DFT (LDA) gives Ga replacing Ge in rhombohedral C1 Ge1 Si6 (R3, #146) (substituted fraction x = 1/4) a N(E) within ~0.4 eV of EF of 0.136 states/eV per atom.
DFT (LDA) predicts that trigonal MnCo2 intermetallic (P-3m1, #164) has a N(E) within ~0.4 eV of EF of 1.516 states/eV per atom.
DFT-PBE predicts that a neutral N vacancy (site 4 of 4) in trigonal WMoN2 (tungsten molybdenum nitride) (P3m1, #156) (-2% biaxial strain in the (0001) plane, 32-atom supercell) has a N(E) within ~0.4 eV of EF of 0.379 states/eV per atom.
DFT (LDA) predicts that monoclinic Ge1 Ir2 Ni1 Pd1 Si3 (Pm, #6) has a N(E) within ~0.4 eV of EF of 0.274 states/eV per atom and a mixing energy relative to Ir2PdNiSi4 and Ir2PdNiGe4 in the Pm structure of 17.01 meV/atom.
PBE+D3(BJ) gives a neutral Se vacancy (next to 3 Mo) in trigonal Mo1 S2 Se2 V1 (P3m1, #156) (supercell of 24 atoms) a N(E) within ~0.4 eV of EF of 0.368 states/eV per atom, a spin polarisation of the electronic states near the Fermi level of -18.89 %, a total magnetization of the cell of 3.236 μ_B and a maximum site-projected spin moment of 0.737 μ_B.
DFT-PBEsol gives orthorhombic HfTi3N2 (hafnium titanium nitride) (Amm2, #38) a N(E) within ~0.4 eV of EF of 0.500 states/eV per atom.
DFT-PBE predicts that C substituting for N (next to 3 Hf and 3 Zr) in HfZrTiN3 (P3m1) (1 in 12) has a N(E) within ~0.4 eV of EF of 0.349 states/eV per atom.
DFT (r2SCAN) gives Ir substituting for Ru (next to 8 Ru and 4 Ta) in TaNbRu6 (P4/mmm) (1 in 24) a N(E) within ~0.4 eV of EF of 1.052 states/eV per atom.
DFT (r2SCAN) predicts that L11 PtPd (R-3m) (remark: doubtful) has a N(E) within ~0.4 eV of EF of 1.538 states/eV per atom.
MS2 predicts that rhombohedral Li4Mg2PbSn intermetallic (R-3m, #166) has a N(E) within ~0.4 eV of EF of 0.224 states/eV per atom.
DFT (r2SCAN) gives a neutral Hf vacancy in trigonal C1 Hf1 N2 Ti2 (P3m1, #156) (supercell of 24 atoms) a N(E) within ~0.4 eV of EF of 0.251 states/eV per atom.
DFT-PBE gives Nb substituting for Ti in Hf2Ti2C3N (R-3m) (1 in 8) a N(E) within ~0.4 eV of EF of 0.185 states/eV per atom.
DFT-PBEsol gives a neutral N vacancy in rhombohedral Al1 In1 N1 Sb1 (R3m, #160) (supercell of 28 atoms) (remark: doubtful) a N(E) within ~0.4 eV of EF of 0.215 states/eV per atom.
DFT (r2SCAN) gives tetragonal La2Sb (lanthanum antimonide) (I4/mmm, #139) a N(E) within ~0.4 eV of EF of 1.019 states/eV per atom.
DFT (r2SCAN) predicts that cubic NaHgH3 (sodium mercury hydride) (Pm-3m, #221) has a N(E) within ~0.4 eV of EF of 0.103 states/eV per atom.
AM05 gives PtNiGeSi (P21/m) a N(E) within ~0.4 eV of EF of 0.370 states/eV per atom.